Within HSE03, Al2GaInN4 (space group I-42m, No. 121) ((001) biaxial strain, ε = +2.4%) is found to have a computed band gap of 2.84 eV.
Within TASK, GaSnAgF6 (space group P3, No. 143) (remark: doubtful) is found to have a m_h* (harmonic average over directions) of 7.510 m_0.